Crystal  Symmetry  Case  Theory  Theoretical band-gap energy [eV]  experimental value
NaSr2AcTe2Se2  P2/m  +3% uniaxial strain along [010], other dimensions held  hybrid DFT (HSE06)  2.13  -
InCl  Cmcm  -  hybrid DFT (HSE06)  1.98  -
rutile GeO2  P42/mnm  -2.25% biaxial strain in the (110) plane  WC  2.28  unstrained GeO2 (rutile, P42/mnm): band gap 4.6 eV
Rb2PdH6  Fm-3m  +0.8% uniaxial strain along [110]  DFT (PBEsol)  3.42  -
2H-copper(I) gallium oxide  P6_3/mmc  -  LDA+U  1.27  CuGaO2 (phase not stated): optical gap 3.6 eV (direct absorption edge, at F and L points)
Ba4BiTe2Br  I4/mmm  -  hybrid DFT (HSE06)  1.10  -
Sc2PbSnO6  R3  +1% biaxial strain in the (0001) plane  DD-r2SCANH  4.16  -
ordered InP0.8As0.2  I-4  -  DD-RSH-CAM  1.11  -